First-principles data

PBE0-D3(BJ) predicts that gaseous Al(SMe)3 has a distance from the central Al to the ligand S atom of 2.173 Å, an intrinsic atomic orbital partial charge on the central aluminum of 0.71 e and a QTAIM charge on the central Al of 2.25 e.